We ran DFT (PBEsol) on a (110) slab of IrAl (about 11 Å thick, with Ga for the outermost Al) and found that its average distance from each atom to its closest neighbor is 2.544 angstrom, its thickness between the outermost atoms is 8.914 angstrom and its nearest-neighbour distance from a substitution site to the rest of the slab is 2.610 angstrom.
When a nanosheet of monoclinic ordered HfSSe0.5Te0.5 in Pm (2 layers) is calculated with PBE+D3(BJ), the average distance from each atom to its closest neighbor is 2.616 angstrom, the thickness between the outermost atoms is 9.482 angstrom and the mean interlayer spacing ⟨d⟩ is 6.176 angstrom.
We ran DFT (PBEsol) on the (110) surface plane of cubic CoCuAl in F-43m (3.9 Å film) and found that its average distance from each atom to its closest neighbor is 2.366 angstrom, its film thickness t from the outermost nuclear positions is 2.636 angstrom and its shortest interatomic distance is 2.358 angstrom.
We ran rev-vdW-DF2 on a nanosheet of 2H-WTe2 in P6_3/mmc (4 layers) and found that its average distance from each atom to its closest neighbor is 2.734 angstrom, its thickness between the outermost atoms is 24.97 angstrom and its mean interlayer spacing ⟨d⟩ is 7.112 angstrom.
We ran DFT (PBEsol) on a (010) slab of ordered In0.5Al0.5N (about 12 Å thick (on the ordered crystal's own axes), with Y for the outermost In) and found that its average distance from each atom to its closest neighbor is 1.962 angstrom, its thickness between the outermost atoms is 9.691 angstrom and its nearest-neighbour distance from a substitution site to the rest of the slab is 2.140 angstrom.
When the (10-10) surface plane of α-LiIO3 (18.7 Å film) is calculated with DFT (PBEsol), the average distance from each atom to its closest neighbor is 1.878 angstrom, the film thickness t from the outermost nuclear positions is 18.96 angstrom and the shortest interatomic distance is 1.805 angstrom.
When the (001) surface plane of fcc Co (5.2 Å film) is calculated with DFT (PBEsol), the average distance from each atom to its closest neighbor is 2.431 angstrom, the film thickness t from the outermost nuclear positions is 3.396 angstrom and the shortest interatomic distance is 2.431 angstrom.
We ran DFT (PBE) on a (0001) slab of SrCd2P2 (about 15 Å thick (on the ordered crystal's own axes), with Pb for the outermost Cd) and found that its average distance from each atom to its closest neighbor is 2.841 angstrom, its thickness between the outermost atoms is 13.76 angstrom and its nearest-neighbour distance from a substitution site to the rest of the slab is 2.873 angstrom.
We ran DFT (PBEsol) on the (010) surface plane of monoclinic PtAu3 in C2/m (7.1 Å film) and found that its average distance from each atom to its closest neighbor is 2.742 angstrom, its film thickness t from the outermost nuclear positions is 5.653 angstrom and its shortest interatomic distance is 2.615 angstrom.
When the (100) surface plane of orthorhombic AgCuNiSn in Pmn2_1 (4.5 Å film) is calculated with DFT (PBE), the average distance from each atom to its closest neighbor is 2.639 angstrom, the film thickness t from the outermost nuclear positions is 2.857 angstrom and the shortest interatomic distance is 2.607 angstrom.
When a (11-20) slab of ordered In0.5Ga0.5N (about 8 Å thick (on the ordered crystal's own axes), with Al for the outermost In) is calculated with DFT (PBEsol), the average distance from each atom to its closest neighbor is 1.915 angstrom, the thickness between the outermost atoms is 6.746 angstrom and the nearest-neighbour distance from a substitution site to the rest of the slab is 1.802 angstrom.
We ran r2SCAN meta-GGA on the (100) surface plane of monoclinic PbSbS2Br in C2/m (6.8 Å film) and found that its average distance from each atom to its closest neighbor is 2.636 angstrom, its film thickness t from the outermost nuclear positions is 5.788 angstrom and its shortest interatomic distance is 2.343 angstrom.
When the (11-20) surface of ScGa3C3 in P-6m2 (8.6 Å film) is calculated with r2SCAN meta-GGA, the average distance from each atom to its closest neighbor is 2.005 angstrom, the film thickness t from the outermost nuclear positions is 6.906 angstrom and the shortest interatomic distance is 1.849 angstrom.
When a nanosheet of monoclinic TiSn2Se6 in C2/m (1 layer) is calculated with PBE+D3(BJ), the average distance from each atom to its closest neighbor is 2.636 angstrom, the thickness between the outermost atoms is 3.251 angstrom, the unit cell dimension a is 3.684 angstrom and the cell parameter along the b axis is 19.75 angstrom.
We ran r2SCAN meta-GGA on the (001) surface plane of rock-salt PbSe in Fm-3m (9.3 Å film) and found that its average distance from each atom to its closest neighbor is 2.984 angstrom, its film thickness t from the outermost nuclear positions is 6.027 angstrom and its shortest interatomic distance is 2.955 angstrom.
When the (11-20) surface plane of rhombohedral ordered Ge0.5Sn0.5S0.5Se0.5 in R3m (6.0 Å film) is calculated with r2SCAN meta-GGA, the average distance from each atom to its closest neighbor is 2.448 angstrom, the film thickness t from the outermost nuclear positions is 3.883 angstrom and the shortest interatomic distance is 2.328 angstrom.
We ran DFT (PBEsol) on the (111) surface of LaB6 in Pm-3m (11.9 Å film) and found that its average distance from each atom to its closest neighbor is 1.832 angstrom, its film thickness t from the outermost nuclear positions is 10.25 angstrom and its shortest interatomic distance is 1.615 angstrom.
We ran DFT (PBE) on the (10-10) surface plane of trigonal Li3YBi2 in P-3m1 (8.1 Å film) and found that its average distance from each atom to its closest neighbor is 2.874 angstrom, its film thickness t from the outermost nuclear positions is 7.240 angstrom and its shortest interatomic distance is 2.769 angstrom.
When the (10-10) surface plane of NiAs-type SnCu (14.1 Å film) is calculated with DFT-LDA, the average distance from each atom to its closest neighbor is 2.541 angstrom, the film thickness t from the outermost nuclear positions is 12.59 angstrom and the shortest interatomic distance is 2.446 angstrom.
When the (11-20) surface plane of rhombohedral Pb3Sn2SSe4 in R3m (6.4 Å film) is calculated with r2SCAN meta-GGA, the average distance from each atom to its closest neighbor is 2.690 angstrom, the film thickness t from the outermost nuclear positions is 4.265 angstrom and the shortest interatomic distance is 2.402 angstrom.
When a nanosheet of monoclinic ordered Cd0.5Mg0.5Cl2 in C2/m (3 layers) is calculated with PBE+D3(BJ), the average distance from each atom to its closest neighbor is 2.543 angstrom, the thickness between the outermost atoms is 14.61 angstrom and the mean interlayer spacing ⟨d⟩ is 5.871 angstrom.
We ran DFT (PBE) on the (100) surface plane of orthorhombic TaWN2 in Imm2 (4.4 Å film) and found that its average distance from each atom to its closest neighbor is 2.104 angstrom, its film thickness t from the outermost nuclear positions is 2.786 angstrom and its shortest interatomic distance is 2.064 angstrom.
When the (100) surface plane of tetragonal CeNi2Ge2 in I4/mmm (8.2 Å film) is calculated with DFT (PBEsol), the average distance from each atom to its closest neighbor is 2.434 angstrom, the film thickness t from the outermost nuclear positions is 6.599 angstrom and the shortest interatomic distance is 2.323 angstrom.
When the (110) surface plane of tetragonal RhCuAl2 in P4/mmm (4.2 Å film) is calculated with DFT (PBEsol), the average distance from each atom to its closest neighbor is 2.551 angstrom, the film thickness t from the outermost nuclear positions is 2.119 angstrom and the shortest interatomic distance is 2.539 angstrom.
We ran r2SCAN+D3(BJ) on a nanosheet of orthorhombic Cu2WP2Cl2 in Fmm2 (1 layer) and found that its average distance from each atom to its closest neighbor is 2.266 angstrom, its thickness between the outermost atoms is 2.772 angstrom, its unit cell dimension a is 7.352 angstrom and its cell parameter along the b axis is 8.054 angstrom.
When the (11-20) surface plane of rhombohedral Al2CS in R3m (8.6 Å film) is calculated with DFT (PBE), the average distance from each atom to its closest neighbor is 2.017 angstrom, the film thickness t from the outermost nuclear positions is 7.399 angstrom and the shortest interatomic distance is 1.848 angstrom.
We ran DFT (PBEsol) on the (001) surface plane of orthorhombic NiFe in Pmma (8.6 Å film) and found that its average distance from each atom to its closest neighbor is 2.432 angstrom, its film thickness t from the outermost nuclear positions is 6.937 angstrom and its shortest interatomic distance is 2.413 angstrom.
We ran DFT (PBE) on the (11-20) surface of GaAlNAs in P3m1 (10.8 Å film) and found that its average distance from each atom to its closest neighbor is 2.029 angstrom, its film thickness t from the outermost nuclear positions is 10.32 angstrom and its shortest interatomic distance is 1.816 angstrom.
We ran DFT (PBE) on the (010) surface plane of orthorhombic P2Te3 in Pnma (5.8 Å film) and found that its average distance from each atom to its closest neighbor is 2.536 angstrom, its film thickness t from the outermost nuclear positions is 5.465 angstrom and its shortest interatomic distance is 2.494 angstrom.
When the (110) surface plane of cubic Li2AgGe in Fm-3m (4.4 Å film) is calculated with DFT (PBEsol), the average distance from each atom to its closest neighbor is 2.658 angstrom, the film thickness t from the outermost nuclear positions is 3.051 angstrom and the shortest interatomic distance is 2.625 angstrom.
We ran DFT (PBE) on the (10-10) surface plane of rhombohedral Mg5Ge in R32 (7.8 Å film) and found that its average distance from each atom to its closest neighbor is 2.833 angstrom, its film thickness t from the outermost nuclear positions is 6.902 angstrom and its shortest interatomic distance is 2.737 angstrom.
We ran DFT (PBE) on the (100) surface plane of monoclinic CrMnB8 in C2/m (5.4 Å film) and found that its average distance from each atom to its closest neighbor is 1.759 angstrom, its film thickness t from the outermost nuclear positions is 4.481 angstrom and its shortest interatomic distance is 1.614 angstrom.